Calculated properties

transition-state theory on optB88-vdW//r2SCAN+rVV10 gives the reaction O-H* + Hf(NMe2)4 → O-Hf(NMe2)3* + HNMe2 (Hf(NMe2)4 = tetrakis(dimethylamido)hafnium) at a full inhibitor layer of acetylacetone (enol) (bound by Hacac + OH* → C5H7O2* + H2O; 3.3 per nm²) on a-HfO$_{2}$ (6.7 OH/nm²) (surface cell area 1.19 nm², p = 10 Pa) (remark: not checked against measurements; a surface atom is drawn up, over an unknown barrier; from a constrained structure, not a true saddle; one patch of a glass that a learned potential made; the top may be a constrained point on the way into the layer; the true top may be higher; with estimated vibrations) a base-10 logarithm of the unimolecular rate constant from the adsorbed state in s⁻¹ at 250 °C of -10.3.